Crystal  Space group  System  Method  Result
VNaCs2O4  P2_1/m  -  HSE03+SOC  calculated bandgap energy 5.31 eV
In2Ni2Ca  C2/m  (010) surface, 9.9 Å thick layer  DFT-r2SCAN  surface energy 1.10 J/m2
AuIr3Ca2Ge4  P-4m2  neutral vacancy on the germanium sublattice (site 2 of 3), 40-atom supercell  DFT-r2SCAN  density of electronic states g(E) within roughly 0.4 eV on either side of the Fermi level 0.534 states/eV per atom
Pd5Ni2  I4/mmm  Al substituting for Ni, 1 in 10  DFT-PBEsol  density of electronic states g(E) within roughly 0.4 eV on either side of the Fermi level 1.555 states/eV per atom; spin polarization near the Fermi level -24.35 %; net magnetic moment of the simulation cell (spin only) 10.15 μB; maximum atom-resolved spin moment 0.760 μB